Calculated properties

1. DyMnFe intermetallic (Imma), (013) slab: DFT (r2SCAN) E<sub>vac</sub> − E<sub>F</sub> 3.4 eV
2. (105)-oriented GeSe<sub>4</sub>Th<sub>5</sub> surface (Immm): DFT (r2SCAN) E<sub>vac</sub> − E<sub>F</sub> 2.9 eV
3. BaCuSn<sub>2</sub> intermetallic (Cmcm), (131) slab: DFT (LDA) E<sub>vac</sub> − E<sub>F</sub> 3.6 eV
4. platinum bismuth antimonide (Pt<sub>2</sub>Bi<sub>3</sub>Sb) (P2<sub>1</sub>), (20-1) slab: DFT (r2SCAN) E<sub>vac</sub> − E<sub>F</sub> 4.5 eV
5. PrCr2Si2C (P4/mmm), (113) surface: DFT (r2SCAN) E<sub>vac</sub> − E<sub>F</sub> 4.0 eV
6. scandium iron germanide (ScFeGe) (P-62m), (10-10) slab: DFT (r2SCAN) E<sub>vac</sub> − E<sub>F</sub> 3.1 eV
7. sodium barium ruthenium oxide (NaBa<sub>3</sub>Ru<sub>2</sub>O<sub>9</sub>) (P6<sub>3</sub>/mmc), (10-10) slab: DFT (r2SCAN) E<sub>vac</sub> − E<sub>F</sub> 3.3 eV
8. scandium rhodium germanide (Sc<sub>2</sub>Rh<sub>3</sub>Ge<sub>5</sub>) (C2/c), (021) slab: DFT-PBEsol E<sub>vac</sub> − E<sub>F</sub> 3.8 eV
9. LiSrCd<sub>4</sub> intermetallic (P6/mmm), (11-24) slab: DFT (r2SCAN) E<sub>vac</sub> − E<sub>F</sub> 3.3 eV
10. Ti2NbSn (Cmcm), (001) surface: DFT-PBEsol E<sub>vac</sub> − E<sub>F</sub> 4.4 eV
11. (100)-oriented B1 CNb surface: DFT (r2SCAN) E<sub>vac</sub> − E<sub>F</sub> 3.6 eV [lab value: CNb (Fm-3m): work function 4.02 eV (298 K)]
12. molybdenum selenide (Mo<sub>9</sub>Se<sub>11</sub>) (P6<sub>3</sub>/m), (10-10) slab: DFT (r2SCAN) E<sub>vac</sub> − E<sub>F</sub> 5.5 eV
13. ErSi (Cmcm), (010) surface: r²SCAN+rVV10 E<sub>vac</sub> − E<sub>F</sub> 2.5 eV
14. scandium copper silicide (Sc<sub>3</sub>Cu<sub>4</sub>Si<sub>4</sub>) (Immm), (114) slab: DFT (r2SCAN) E<sub>vac</sub> − E<sub>F</sub> 4.2 eV
15. nickel palladium silicide (Ni<sub>7</sub>PdSi<sub>8</sub>) (P-1), (20-1) slab, spin-unpolarized: DFT (r2SCAN) E<sub>vac</sub> − E<sub>F</sub> 4.7 eV
16. (001)-oriented GeLa<sub>2</sub>S surface (I4<sub>1</sub>/amd): DFT (r2SCAN) E<sub>vac</sub> − E<sub>F</sub> 3.2 eV